PBEsol gives RuZr2Ge2(1 0 0) (P4/mbm) (film thickness 6.4 Å) a DOS within ~0.2 eV of EF of 0.691 states/eV per atom.
rev-vdW-DF2 gives ZrHfCTe(11-20) (P-3m1) (film thickness 7.0 Å) (remark: doubtful: it includes the strain energy of another functional's geometry) a surface energy of 1.8 J/m².
r²SCAN gives Cd substituting for Si in Zr2Si (I4/mcm) (25% Cd) a DOS within ~0.4 eV of EF of 0.685 states/eV per atom.
rMS-RPBEl gives the (100) surface of La4InTe3 (I4/mmm) (16.0 Å film) (remark: doubtful: it includes the strain energy of another functional's geometry) a surface energy of 0.4 J/m².